Computed values

Q: What does SevenNet-l3i5 (machine-learned potential) give for Ag2AuIn2Sb2 (silver gold indium antimonide) [P-1, No. 2] (remark: doubtful: a label or description may not fit the structure that was computed)?
A: The mixing energy relative to Au3In2Sb2 and Ag3In2Sb2 in the C2/m structure is -5.872 meV per atom.